Simulation summary

At the r2SCAN meta-GGA level, O-site N near the a-SiO2/a-InGaZnO4 interface (3.0 Å into the amorphous InGaZnO4 from interface 1) (remark: one site in one model; one charge is only metastable; the glass itself may hold the carrier; includes a wider rearrangement of the stack; an unsure charge correction; the same calculation in HSE06 missed its lab check) shows a +5/+4 trap level above the valence band edge of amorphous InGaZnO4 of 2.35 eV. At the rev-vdW-DF2 level, substitutional Si at the B site with an adjacent H adatom in a freestanding h-BN monolayer (remark: depends on the cell's size; a lower bound, as the guest's own compounds aren't counted; not checked against measurements) shows a formation energy when neutral (B-rich, with Si from diamond-structure Si and H from H2 gas) of 1.30 eV and a formation energy when neutral (N-rich, with Si from diamond-structure Si and H from H2 gas) of -1.25 eV. According to r2SCAN meta-GGA, Si_Cu at the Al-terminated θ-CuAl2(001)/Ta-terminated WC-type TaN(0001) coincidence interface (substituting for Cu 2.9 Å from the interface plane, one solute atom per 1.08 nm², matched at 3:15 surface cells, rotated by 15°, TaN strained by 0.1% and -3.7%) (remark: not checked against measurements; an idealized interface, with no sites tried inside the TaN) has a solute segregation energy, referenced to a substitutional site in bulk CuAl2 (negative values favour segregation) of 0.34 eV. At the DD-PBE0 on HSE06 geometries level, substitutional vanadium on the hafnium site in hafnon (hafnium orthosilicate) (charge -1, spin 1, about Cs symmetry) shows a total hafnium spin population of 0.01 electrons, a total oxygen spin population of 0.09 electrons, a total silicon spin population of 0.01 electrons and a total vanadium spin population of 1.90 electrons. According to r2SCAN+rVV10, the band of the O-H stretch of hydrogen-bonded OH bonded to Si (the higher in wavenumber of 2 such; one mode per cell) at the reacting site after the step Hf-O-H* + ZnEt2 → Hf-O-ZnEt* + C2H6 (earlier: HfCl4 binds at O-H and loses Cl as HCl, then H2O replaces the grafted group's Cl with OH, releasing HCl (three times)) on hydroxylated α-cristobalite SiO2(101) (single silanols, 4.9 OH/nm²) (1.6 nm² cell) (remark: not checked against measurements; the product may have lower forms) has a per-cell infrared absorption intensity for light polarized normal to the surface of 140 km/mol. According to LAK on r2SCAN geometries, a Ga atom (bonded to 4 O; 3.93 Å from the defect) at interstitial H (charge -1; as a hydroxyl; nearest metals Ga at 2.3 Å, Zn at 2.6 Å, In at 2.7 Å, Ga at 2.7 Å and Ga at 3.0 Å) in amorphous multicomponent oxide with In, Ga and Zn cations in a mole ratio of 3:2:1 (remark: such values missed their lab check; a learned potential made the glass; it may ionize in a larger cell; metals trap two of the electrons, and in HSE06 such forms are almost never as stable as charge +1) has a ⁷¹Ga quadrupolar coupling constant C_Q of -17.0 MHz. At the RPBE//r2SCAN+rVV10 level, the reaction Ni(NH2)* + Cl* + NH3(g) → Ni(NH2)2* + HCl(g) at a top Ni atom (originally bonded to 5 Cl) on NiCl2(10-14) (1.44 nm² cell) (remark: not checked against measurements; its electronic state is in doubt) shows an energy of reaction for ligand uptake of 0.79 eV. According to rev-vdW-DF2//r2SCAN+rVV10, the reaction H2(g) + Cl* → H* + HCl(g) (exchange with a surface group; the molecule's H atom bonds to the surface group's Cl atom, and the rest of the molecule stays on the surface) at a surface Al atom on otherwise clean AlN(11-20) (a neighbouring N bears H, 1.07 nm² cell) (remark: not checked against measurements; no saddle was found) has a ΔE‡ relative to the adsorbed reactants of 2.03 eV. According to optB88-vdW//rev-vdW-DF2, the reaction Rh(C2H4)2(acac)* + O* → Rh(CH3C(O)CHC(CH2)O)(C2H4)2* + OH* on Rh(211) precovered with 7.9 O per nm² (1.78 nm² cell, acac: acetylacetonate) (remark: the same calculation in rev-vdW-DF2 missed its lab check on clean surfaces' barriers; the barrier may be too high, as the path starts above the reactants' lowest state; it binds differently on the clean surface; the clean surface's cell may differ in width) has a change in apparent activation energy relative to the clean surface, both measured from the gas phase of 2.40 eV. At the rev-vdW-DF2 level, SiH2I2* → SiH2I* + I* over Si-terminated tetragonal WSi2(112) in the presence of 4.8 CH3 per nm² (1.24 nm² cell) (remark: this method missed its lab check on clean surfaces' barriers; the barrier may be too high, as the path starts above the reactants' lowest state; the surface itself rearranges; the layer rearranges into a higher form than its reference, and a lower one may exist) shows a barrier height from the adsorbed reactant to the transition state of 1.25 eV and a transition-state level on the energy profile, with the gas-phase reactant as zero of 0.92 eV. According to r2SCAN meta-GGA, the (V_Si–P_Si) defect complex in 3C-carborundum (F-43m, #216) (3C polytype, charge -1, Cs symmetry, local vibrational mode: the highest of 3, mainly a stretch of C-P) (remark: may lie within the host's longitudinal optical band) has an ω_harm of 992 cm⁻¹. At the RPBE on rescaled rev-vdW-DF2 geometries level, migration of atomic silicon into the Mo(321) stepped surface (1.8 Si atoms/nm², from its most stable site on the surface to that 2.15 to 4.3 Å deep) (remark: not checked against measurements; a whole plane shifted sideways, so it may depend on the slab's size; a lower route may have been missed; the saddle leads to a state with a displaced host atom) shows an overall ΔE‡ (no ZPE correction) of 6.53 eV. According to PBEsol ΔSCF on HSE06 geometries, a Si atom (bonded to 3 Si at 2.35 to 2.51 Å; 2.0 Å from the defect's centre; 6.2 Å into the Si from the interface) at a Si vacancy (charge 0; 7.7 Å into the Si from the interface) in a stack of SiO2/Si(001) stack compressed biaxially by 1.5% (remark: atoms' shifts narrowly missed their lab check; one small model of the interface; the frozen core made Si's shifts 12% too large in test molecules) has a Si 2p core-level shift relative to the same atom in the defect-free structure of 0.08 eV, a Si 2p chemical shift due to initial-state effects, relative to the same atom in the defect-free system of 0.48 eV and a screening part of the defect-induced Si 2p core-level shift (same atom, with vs. without the defect) of -0.40 eV. At the r2SCAN with semicore states level, an O atom (bonded to 2 In and 2 Zn at 1.93 to 2.24 Å) in amorphous oxide of In and Zn in the atomic ratio 2:1 (defect-free, quenched sample 6) (remark: such values missed their lab check; a learned potential made the glass) shows a ¹⁷O quadrupole coupling constant (C_Q) of 3.78 MHz. According to rev-vdW-DF2, an ordered monolayer of the thiol C6H6S (R-SH → RS* + H*, R = phenyl, H* on a surface anion) on pristine (10-10) surface of wurtzite ZnO (3.98 molecules per nm², 2 per cell) (remark: this kind of calculation missed its lab check; such changes were mostly too negative) has a ΔΦ (vacuum level shift, no band bending) of -0.87 eV. According to LAK on r2SCAN geometries, an O atom (bonded to 3 In and 1 Zn at 1.95 to 2.23 Å) in amorphous multicomponent oxide with In, Ga and Zn cations in a mole ratio of 1:1:2 (defect-free, quenched sample 8) (remark: such values missed their lab check; a learned potential made the glass) has a ¹⁷O quadrupole coupling constant (C_Q) of -1.60 MHz. According to HSE06-D3(BJ)//r2SCAN+rVV10, the reaction OH* + NH3 → NH2* + H2O (surface group's replacement) on hydroxylated hexagonal La2O3(0001) at a coverage of 10.0 OH per nm² (1.20 nm² cell) (remark: not checked against measurements; a higher saddle may lie on the way; a lower path may exist; the product isn't quite the equation's; the saddle covers only a later part of the step; the saddle covers only part of the step) has a reverse barrier from the adsorbed products of 0.02 eV. At the r2SCAN+rVV10 level, the reaction H2O(g) → O(surface) + H2(g) on Ge(111), with one Cl on each top Ge atom, after adsorbing 21.7 O per nm² (1.25 nm² cell) (remark: this method missed its lab check on metals; a rebuilt layer, which a real surface needn't reach) shows a mean energy change of the reaction on going from zero to this coverage of -0.06 eV. According to DFT-LDA, Ga-doped polar orthorhombic Hf0.5Zr0.5O2 (Pca2₁) with Ga on 12.5% of cation sites and charge-compensating vacancies on 3.12% of O sites (clamped to the polar phase's (001) plane at 0% biaxial strain, in its own lowest orientation, one quasi-random Hf14Zr14Ga4O62 cell) (remark: not checked against measurements) has a shortest pseudocubic lattice parameter of 4.975 Å, an intermediate pseudocubic lattice constant of 5.013 Å and a longest pseudocubic axis of 5.192 Å. At the CCSD(T)//ωB97X-D3(BJ) level, the gas-phase dissociative electron attachment e⁻ + Nb(NtBu)Cl → Nb(NtBu)⁻ + Cl (remark: not checked against measurements; some of this molecule's thresholds have a large triples correction; spin-contaminated) shows a thermodynamic threshold energy at 0 K of 3.69 eV. According to LC-ωPBE-D3(BJ)/SMD//B3LYP-D4, Ge-Ge bond cleavage by F⁻ in the germanium cluster model GeH2(GeH3)-GeH3 in water (6 further explicit waters, etchant at 1 mol/L, direct path with no adduct) (remark: this method missed its lab check; no saddle was found, so a constrained structure stands in for it; in ωB97M-V/SMD it lies below a neighboring minimum, so is no barrier from that side) has a relative Gibbs free energy of TS1 (Ge-F bond making, Ge-Ge bond breaking, 25 °C, separated reactants = 0) of 145.1 kJ mol⁻¹. At the DD-RSH-CAM level, Ta_i in ordered In0.25Al0.75P (P-43m, #215) (an ordered alloy) (remark: a lower state may be missing; this method missed its lab check on levels) shows a 300 K emission peak width (FWHM) for capture of a VBM hole by the +1 charge state of 0.23 eV. According to HSE06 hybrid DFT, an O vacancy (charge +1; the missing O was bonded to 2 In and 1 Ga; nearest metals Ga at 1.8 Å, In at 2.5 Å, In at 2.6 Å, Ga at 2.9 Å and In at 3.6 Å) in amorphous oxide of In and Ga in the atomic ratio 3:1 (remark: not checked against measurements; a learned potential made the glass; it may ionize in a larger cell) has an energy relative to the average of the two neighboring charge states (positive if this form is never stable) of 0.31 eV. At the optB86b-vdW on r2SCAN geometries level, dissolved Ru in ScAl (Pm-3m) (rich limits set by the pure elements or spontaneous vacancies, ignoring other compounds) (remark: the same calculation in r2SCAN missed its lab check; may not be converged with the cell's size; this route is in doubt) shows an equilibrium activation energy for diffusion by the Sc vacancy mechanism, relative to its most stable site (Sc-rich limit) of 4.52 eV and a Q (V_Sc mechanism, equilibrium, Al-rich, from the most stable site) of 1.66 eV. At the transition-state theory on r2SCAN+rVV10 level, the reaction N-SiH(NH2)(NMe2)* + NH3 → N-SiH(NH2)2* + HNMe2 (co-reactant's ligand exchange; following N-H* + SiH(NMe2)3 → N-SiH(NMe2)2* + HNMe2 and then N-SiH(NMe2)2* + NH3 → N-SiH(NH2)(NMe2)* + HNMe2; the grafted Si is bonded to one NH of the surface) on β-Si3N4(0001) with NH2 at 6.0 × 10¹⁴ cm⁻² and NH at 6.0 × 10¹⁴ cm⁻² (1.50 nm² cell) (remark: this method missed its lab check on barriers) shows a log10 k for the surface reaction of the adsorbed reactant (k in s⁻¹, 300 °C) of -0.4 and a log10 k for the surface reaction of the adsorbed reactant (k in s⁻¹, 400 °C) of 1.3. According to HSE06-D3(BJ)//r2SCAN+rVV10 with a ωB97M-V cluster correction, the etch step (*Ge)SiH3 + *Ge-H → *Ge + *Ge + SiH4(g) (SiH4 leaving, with a neighbour's H; once the site has reacted with 2 H2) on Si0.5Ge0.5(100)-(2×1):H (one H per dimer atom) (at the Si that starts bonded to H at 1.48, H at 1.48, H at 1.49 and Ge at 2.39 Å, whose 2.39 Å bond breaks, 1.22 nm² cell) (remark: not checked against measurements; may include the relief of strain in an etched pit; one random arrangement of the alloy) has a ΔE to the adsorbed products, before desorption of 1.09 eV. At the rev-vdW-DF2 on r2SCAN+rVV10 geometries level, the reaction Si-CH3 + HBr → Si-Br + CH4 of one molecule with one Si-CH3 bond in organosilicate glass (SiCOH) with one methyl group to each Si (modelled as Si22C22O33H66) (at one 1.85 Å bond picked for a low transition state, with the attacked Si bonded to 2 O and 2 C, and the leaving C to 3 H and 1 Si at angles of 111°, 111° and 113° to the bond) (remark: not checked against measurements; the glass is a bond-switching model) shows an insertion energy of the intact molecule from the gas phase to a site beside the bond in the empty glass of -0.31 eV. At the PBEsol on r2SCAN geometries level, vacancy-assisted rhodium migration in vanadium mononitride (P-6m2, #187) (on V's site, paired with a vacancy of V) (remark: not checked against measurements) shows a vacancy–solute binding energy, positive for attraction of 0.73 eV. According to r2SCAN+rVV10, Li/Sc co-doped zinc-blende ZnO (4.17% Li and 4.17% Sc, as fractions of cation sites) (stress-free, one quasi-random Zn44Li2Sc2O48 cell) (remark: not checked against measurements) has an a of 4.544 Å. At the r2SCAN meta-GGA level, hafnium monocarbide (Fm-3m, #225) (in shear on (001) along [110], other stresses relaxed) shows a modulus of rigidity at low strain of 188 GPa. At the ωB97X-D3(BJ) (ωB97X-V for some structures) level, the gas-phase MoO(CH3)2Cl2 + Al(CH3)3 ligand-exchange product complex before dissociation into MoO(CH3)3Cl and Al(CH3)2Cl (singlet) shows a molar entropy at 298 K and 1 bar referenced to the isolated reactants of -190.9 J/(mol K). According to HSE06 on r2SCAN geometries, an O atom (bonded to 1 In, 1 Ga and 1 Zn; 3.43 Å from the defect) at an O vacancy (charge +2; the missing O was bonded to 1 In and 2 Ga; nearest metals Ga at 2.6 Å, In at 2.6 Å, Ga at 2.8 Å, Ga at 3.0 Å and Ga at 3.2 Å) in amorphous In-Ga-Zn oxide (In:Ga:Zn = 1:4:1) (remark: such values missed their lab check; a learned potential made the glass) has a ¹⁷O quadrupole coupling constant (C_Q) of 5.38 MHz.